Calculated properties

double-layer MoSSe with AbA BcB stacking order and S-terminated outer surfaces (planes S, Mo, Se, Se, Mo, S), at +4% biaxial strain, sites lettered from the bottom, anions in capitals | rev-vdW-DF2 with spin-orbit coupling (remark: not checked against measurements) | VB splitting at K (top two bands): 65 meV | ΔV (electrostatic potential averaged over atomic sites, top layer − bottom layer): -53.7 mV